monoclinic Sc₂OSe₂ in C2/m was studied in r2SCAN+rVV10, where its formation energy equals -2.58 eV per atom.

rhombohedral NaDyS₂ in R3̄m was studied in HSE06 (remark: 4f levels left out), where its calculated least direct gap equals 4.06 eV.